Computed values

1. gas-phase silylation MgCp2 + SiH4 → Mg(SiH3)Cp + CpH: ωB97X-D3(BJ) internuclear separation of the reacting Mg–C bond in the first reactant 2.32 Å, Mayer bond order of the first reactant's reacting magnesium–carbon bond 1.33, Hirshfeld charge q_Mg in reactant 1 0.49 e, r(H-Si) for the reacting bond of reactant 2 1.48 Å, MBO(H–Si) for the reacting bond in the second reactant 0.96